Calculated properties

Formula, Symmetry, System, Theory, Result, observed
NaGeBr3, R3c, -, r²SCAN+rVV10, compression modulus 18 GPa, -
Th2O3Te, P4/nmm, temperature: 300, Boltzmann equation in PET-MAD (on a structure that the potential relaxed and DFT didn't), "average lattice thermal conductivity at 300 K from the Boltzmann transport equation with a machine-learned potential 6.00 W m-1 K-1; κL along the highest-κL direction (BTE, MLIP, 300 K) 8.50 W m-1 K-1; lattice thermal conductivity along the least conductive direction at 300 K (BTE, machine-learned potential) 1.10 W m-1 K-1; lattice thermal conductivity anisotropy ratio κ_max/κ_min at 300 K (BTE, machine-learned potential) 7.48; directionally averaged lattice thermal conductivity κL of the isotopically pure crystal at 300 K from the phonon BTE with an ML potential 6.10 W m-1 K-1; phonon ⟨Γ/ω⟩ at 300 K (MLIP, BTE) 1.8 %", -
NbNaSiO5, Cc, -, DD-r²SCANH with spin-orbit coupling, calculated E_gap 6.18 eV, -
TaBaTe3, P63/mmc, -, "r²SCAN+rVV10, from the optical spectrum", ħω_p (Drude) 2.11 eV, -
SnLi, I41/amd, -, r2SCAN, E_form -0.28 eV/atom, SnLi (ζ): formation enthalpy = -70.2 kJ/mol
MgPuO4, Cmmm, -, r2SCAN, volume 12.3 Å³ per atom, -
Mg2NaRbH6, Fm-3m, -, r2SCAN, E_form -0.29 eV/atom, -
I, Cmcm, -, r²SCAN+rVV10, flat-surface absorptance averaged over the solar spectrum 54 %; Q_LSP (−ε′/ε″) at 633 nm 11.60; R at 633 nm 35 %, -